First-principles data

Q: What does PBE give for emplectite (CuBiS₂) (+3.6% biaxial strain parallel to (001), zero out-of-plane strain) (remark: doubtful)?
A: The avg. in-plane stress (+ = tension) is 3.326 GPa.